Hf2S3Se (Pm), neutral Se interstitial, 24-atom cell, from the pure elements; HSE06+D3(BJ) (remark: doubtful: it includes the strain energy of another functional's geometry); formation enthalpy: 1.56 eV
AuCu2Zn (P4/mmm), In dopant on a Zn site (InZn), 1 out of 8; PBEsol; substitution energy: 0.44 eV